Calculated properties

compound; symmetry; system; functional; remark; result
tetragonal (P42/nmc) Hf0.5Zr0.5O2 with Sc on 9.38% of the cation sites and V on 9.38% of the cation sites; -; stress-free, one quasi-random Hf13Zr13Sc3V3O64 cell; HSE06 hybrid DFT; "the same calculation in r2SCAN+rVV10 missed its lab check; the tetragonal cell is distorted, and is tetragonal only on average"; "mean static k value at fixed strain 41.1; smallest principal static relative permittivity, strain-clamped 21.7; second-largest principal static permittivity at constant strain 45.0; greatest principal value of the static relative permittivity tensor at zero strain change 56.8"
zinc-blende ZnS; F-43m; N_i diffusion, path: the lowest for long-range travel, charge -1; HSE06 hybrid DFT; "a rival form or path lies close; not checked against measurements"; "volume of migration, defined as +∂Em/∂p 0.8 Å3; dE_m/dε for in-plane biaxial strain, (001) plane (ε > 0 in tension, min. over orientations) -77 meV/%; maximum ∂Em/∂ε_biax over orientations, (001) plane, tensile strain positive 47 meV/%; lowest (signed) strain coefficient of the migration energy among orientations, under uniaxial tension along [110] -50 meV/%; (∂Em/∂ε)_max over orientations, uniaxial stress along [110], tension positive 46 meV/%"
TaN; P-6m2; I migration by the interstitial mechanism, at rest I takes a site of N and pushes that atom out, in the fastest direction, within the (001) plane, under 1 bar each of HI and H2, as if the solution stayed dilute and no compound formed; RPBE + harmonic transition-state theory on rescaled r2SCAN geometries and vibrations; "not checked against measurements; the small cell strains the interstitial, raising its energy; the small cell strains the saddle, raising its energy; one saddle of the network is mostly a move of host atoms, with an assumed prefactor; a lower path may have been missed"; "log10 P (permeability in atoms/m/s, T = 100 °C) -263.1; log10 P (permeability in atoms/m/s, T = 400 °C) -138.5; log10 P (permeability in atoms/m/s, T = 800 °C) -80.6"
bare buckled-dimer Ge(100)-p(2×2) surface; -; "band of the C-C stretch of CH3 bonded to C (mixed with the N-C stretch of CH3 bonded to N; the 2nd highest in wavenumber of 3 such; 2 modes per cell) at the reacting site after the step Hf(NEtMe)4 → Hf(NEtMe)3* + NEtMe*, 1.3 nm² surface cell"; r2SCAN+rVV10; the product may have lower forms; "harmonic wavenumber of the lowest mode in the band 1043 cm⁻¹; harmonic wavenumber of the highest mode in the band 1052 cm⁻¹; harmonic vibrational frequency for an electric field normal to the surface 1043 cm⁻¹; harmonic vibrational wavenumber for polarisation in the surface plane 1048 cm⁻¹"
ZrB2; P6/mmm; O_i diffusion, at the highest-energy saddle point for 3D diffusion, O coordinated by 2 B and 3 Zr; r2SCAN meta-GGA; rough, from a coarse k-mesh; trace of the relaxation volume tensor 10.7 Å3
thermal ALD of Rh on Rh(100) from alternating pulses of (η5-C5H5)Rh(CO)2 and N2H4; -; doses: 10 Pa for 2 s then 100 Pa for 10 s, with 5 s purges; a mean-field microkinetic model on optB88-vdW//rev-vdW-DF2 (worse than guessing on published processes); "this model missed its lab check; the precursor already loosens a ligand as it lands; the model has no sink for the precursor's carbon, so any that stays limits growth; self-limited growth, with solid C favoured"; net Rh loading per cycle at T = 400 °C 0.41 atoms/nm²
fcc Cu Σ3(111)[1-10] symmetrical tilt grain boundary with Y solute; -; A = 0.66 nm² per solute; r2SCAN meta-GGA; this method missed its lab check; impurity segregation energy from substitutional solution in bulk copper, energetically most favourable site (negative if bound) 0.09 eV
amorphous In-Zn oxide (In:Zn = 5:1); -; "O atom (bonded to 4 In; 3.39 Å from the defect) at an O vacancy (charge +2; the missing O was bonded to 3 In and 1 Zn; nearest metals Zn at 2.1 Å, In at 2.4 Å, In at 2.5 Å, In at 2.6 Å and In at 3.1 Å)"; LAK on r2SCAN geometries; "such values missed their lab check; a learned potential made the glass"; oxygen-17 quadrupolar coupling C_Q 3.00 MHz
reaction AlCpCl2* → AlCpCl* + Cl* on Al-terminated D023-ZrAl3(110); -; -; RPBE//rev-vdW-DF2; -; "transition-state energy relative to the adsorbed reactant 0.04 eV; transition-state energy relative to the gas-phase reactant -1.03 eV"
single Re atom on suspended single-layer 1T-ZrS2 with one V_S in the top face; -; -; RPBE on r2SCAN+rVV10 geometries; the same calculation in r2SCAN+rVV10 missed its lab check; "binding strength at the deepest site, measured from the isolated atom (positive if bound) 4.37 eV; relative energy of the permeation transition state (reference: isolated atom) -2.39 eV; most favourable site energy, adatom on the perfect sheet taken as zero -0.51 eV; energy difference between the penetration transition state and an adatom on the pristine sheet, positive if the transition state is higher 1.46 eV"
SiO2 (nitrided) on SiC (4H polytype, polar planes); -; "interstitial H (charge -1; 0.5 Å into the amorphous SiO2 from the interface at the C face (000-1) of 4H-SiC; nearest its centre are H at 0.0 Å, O at 1.0 Å and C at 1.6 Å) in a stack"; PBEsol on HSE06 geometries; "atoms' shifts narrowly missed their lab check; one small model of the interface; its carriers may lie in a trap of the stack's own; the H stays a proton, with its electrons on the stack's own atoms"; "defect-induced initial-state ΔEB(N 1s) for one atom at a distance of 3.3 Å from the defect center -0.47 eV; defect-induced initial-state ΔEB(Si 2p) for one atom at a distance of 3.4 Å from the defect center -0.46 eV; defect-induced initial-state ΔEB(N 1s) for one atom at a distance of 3.6 Å from the defect center -0.52 eV; defect-induced initial-state ΔEB(Si 2p) for one atom at a distance of 3.6 Å from the defect center -0.45 eV"
bare Ir(111); -; Ge atom (bonded to 4 Cl, and to Ir of the surface) of intact adsorbed GeCl4, coverage 0.98 per nm²; r2SCAN+rVV10; "partly dissociated, with a bond stretched by over 18%; at best metastable, as a reacted form is lower"; "shortest Ge–Cl bond 2.15 Å; longest Ge-Cl bond distance 2.56 Å; adsorbate–surface Ge–Ir bond length 2.40 Å; vertical distance above the highest heavy atom of the adsorbate-free surface 2.4 Å"
clean rutile TiO2 (110) surface; -; ordered monolayer of the carboxylic acid C12H24O2 (R-COOH → RCOO* + H*, R = undecyl, H* on a surface anion); r2SCAN+rVV10 on rev-vdW-DF2 geometries; "not checked against measurements; sensitive to the slab's thickness; a small difference, which magnifies errors"; differential reaction energy per molecule from 2.61 to 3.49 molecules/nm² (negative = favorable) -2.2 eV
adsorbate-free Si(001)-(2x1); -; "band of the twist of SiH2 bonded to Ge and Si (mixed with the wag of SiH2 bonded to Ge and Si; one mode per cell) at the reacting site after the step Si2H6(g) → Si2H5* + H* (at the two atoms of one dimer (bare Si and bare Ge)), 2.4 nm² surface cell"; r2SCAN+rVV10; "not checked against measurements; the product may have lower forms"; surface-normal component of the infrared intensity per cell 0.5 km/mol
Cl/Si0.5Ge0.5(100)-p(2×2) (buckled dimers) at 8.2 Cl nm⁻², from the clean surface; -; reaction Cl(g) → Cl(surface), 1.23 nm² supercell; RPBE//r2SCAN+rVV10; "r2SCAN+rVV10 missed its lab check on metals; a rebuilt layer, which a real surface needn't reach; one random arrangement of the alloy"; average reaction energy from zero to this coverage -3.14 eV
V_O–N complex near the a-Al2O3/a-In3GaZn2O8 interface; -; depth in a-In3GaZn2O8 = 2.6 Å, relative to interface 1; HISS; "one site in one model; the defect moves or rebonds away from this site; a lower structure may be missing; includes a wider rearrangement of the stack; an unsure charge correction; not checked against measurements"; "passivation reaction energy referenced to N2 molecules, with the Fermi level at mid-gap of amorphous In3GaZn2O8 (negative = exothermic) -0.17 eV; defect passivation energy using NH3 precursor, 3/2 H2 released, mid-gap Fermi level of amorphous In3GaZn2O8 (negative = energy released) 1.06 eV"
vapor-phase ligand metathesis of TiF4 with BBr3 giving TiBrF3 and BBr2F; -; -; PBE0-D3(BJ)//ωB97X-D3(BJ); not checked against measurements; ΔH‡(298 K) relative to separated reactants on the singlet surface 19.9 kJ mol⁻¹
wurtzite ZnO with Ca on 25% of the cation sites; -; (0001) film at +3% biaxial strain, one quasi-random Zn36Ca12O48 cell, single domain; DFT (PBEsol); not checked against measurements; "piezoelectric coefficient e33 2.02 C/m2; piezoelectric coefficient e31 -0.40 C/m2; piezoelectric coefficient e15 -0.29 C/m2; effective piezoelectric stress coefficient e31,f of a clamped film -1.96 C/m2"
splitting of Al(CH2CHCH2)* into Al* and CH2CHCH2* on the Al-terminated (10-11) facet of Ni2Al3; -; -; RPBE//rev-vdW-DF2; -; transition-state energy relative to the adsorbed reactant 0.74 eV
reaction Ni(iPr-amd)2* → Ni(CH3CH(CH2)NC(CH3)NCH(CH3)CH3)(iPr-amd)* + H* on Al/Ni-terminated NiAl(110) precovered with 8.5 H per nm²; -; 1.64 nm² cell, iPr-amd: N,N'-diisopropylacetamidinate; harmonic transition-state theory on RPBE//rev-vdW-DF2; "the barrier may be too low, as DFT didn't follow the whole path; may be too fast, as any rise to the separated fragments isn't counted; the reactant is unbound in this method, so this means little"; "log10 kf(200 °C) in s⁻¹ 0.0; log10 kf(300 °C) in s⁻¹ 2.2; log10 kf(400 °C) in s⁻¹ 3.7"
α-cristobalite SiO2(101) surface with 4.9 single silanol groups per nm²; -; band of the antisymmetric Hf-Cl stretch of Cl bonded to Hf (one mode per cell) at the reacting site after the step Ga-O-H* + HfCl4 → Ga-O-HfCl3* + HCl (earlier: GaMe3 binds at O-H and loses Me as CH4, then H2O replaces the grafted group's Me with OH, releasing CH4 (twice)), 1.6 nm² surface cell; DFT (PBEsol); "such values missed their lab check in r2SCAN+rVV10; another conformer than in r2SCAN+rVV10; the product may have lower forms; less sure, as it couples to atoms that were held"; harmonic frequency 363 cm⁻¹
reaction RuCl2(CO)3* → RuCl(CO)3* + Cl* on Ru/Si-terminated CsCl-type RuSi(110) with 6.2 CH3 per nm² preadsorbed; -; supercell area of 0.97 nm²; harmonic transition-state theory on RPBE//rev-vdW-DF2; "the surface itself rearranges; the layer rearranges into a higher form than its reference, and a lower one may exist; an adsorbed state may be short-lived; the barrier may be too high, as the path starts above the reactants' lowest state; the saddle has no imaginary mode on a rigid slab; may be too fast, as any rise to the separated fragments isn't counted; the reactant is unbound in this method, so this means little"; "log10 kf(200 °C) in s⁻¹ 4.9; log10 kf(300 °C) in s⁻¹ 6.3; log10 kf(400 °C) in s⁻¹ 7.2"
alpha-Al2O3; -; Mg–Mg defect pair (MgAl–MgAl), charge +1, spin 3/2, about C1 symmetry, nucleus: O with 4 Al at 1.87 to 2.03 Å, 3.84 Å from the atom with the most spin; r2SCAN on HSE06 geometries; "the ground state is unsure; in a test radical the isotropic part was over 25% off the all-electron value"; "isotropic hyperfine parameter a for ¹⁷O -4.18 MHz; ¹⁷O dipolar hyperfine coupling T (A∥ = a_iso + 2T) -5.24 MHz"
amorphous In2O3; -; "In atom (with a share of the trapped electrons; neighbours O at 2.15, 2.20, 2.22, 2.32 and 2.48 Å; nearest metal In at 2.82 Å; 3.98 Å from the defect) at interstitial H (charge -1; as a hydroxyl; nearest metals In at 2.5 Å, In at 2.6 Å, In at 2.7 Å, In at 2.8 Å and In at 2.9 Å)"; r2SCAN meta-GGA; "such values missed their lab check, which had only other elements; a learned potential made the glass; it may ionize in a larger cell; metals trap two of the electrons, and in HSE06 such forms are almost never as stable as charge +1; includes a lasting rearrangement of the glass"; "indium-115 quadrupolar coupling C_Q 296 MHz; quadrupolar asymmetry 0.75"